NiO2Rb3 (1 0 0) surface (#136), 9.3 Å thick layer; DFT (r2SCAN); work function φ 2.1 eV
Pd5Se4 (0 1 0) surface (#14), 9.2 Å thick layer; hybrid DFT (HSE06); work function φ 5.1 eV
silicon diarsenide (SiAs2), neutral V_As center (site 3 of 4) in a sheet, calculated in a cell of 48 atoms; PBEsol+D3 (remark: doubtful); work function φ 5.2 eV
manganese disulfide (MnS2), Fe_Mn center in a sheet, doped with 14.3% iron; r²SCAN+rVV10; work function φ 6.0 eV
Ge6MoTi2 (0 0 1) surface (#21), 6.7 Å thick layer; DFT-LDA; work function φ 4.2 eV
CuMoNi (11-20) surface (#187), 4.1 Å thick layer; DFT (r2SCAN); work function φ 5.0 eV
CaMg4Au2 (P42/mnm), (001) surface, 6.7 Å film; r²SCAN+SOC; work function φ 3.5 eV
AlAu8 (1 0 0) surface (#12), 13.2 Å thick layer; DFT (PBEsol); work function φ 5.0 eV
In3RuY2 (10-10) surface (#194), 10.0 Å thick layer; DFT (PBEsol); work function φ 3.5 eV
CdMn2Br6, neutral Mn vacancy in a sheet, 36-atom cell; DFT (r2SCAN); work function φ 6.4 eV
Y2Pt3Cu (P63/mmc), (10-10) surface, 14.1 Å film; DFT (PBEsol); work function φ 3.5 eV
Co2Sb3 (R-3c), (11-20) surface, 9.6 Å film; DFT (PBEsol); work function φ 4.5 eV
CuNb2 (1 0 1) surface (#140), 7.6 Å thick layer; r²SCAN+SOC; work function φ 4.1 eV
RhS3Sb, Ni_Rh center in a sheet, 1-in-8 replacement; DFT (PBEsol); work function φ 5.1 eV
Ta2Se, neutral Ta vacancy (13-fold site) in a sheet, 54-atom cell; hybrid DFT (HSE06) (remark: doubtful); work function φ 3.8 eV
Ga3Hf3Zn (0 0 1) surface (#12), 12.3 Å thick layer; r²SCAN+SOC; work function φ 4.2 eV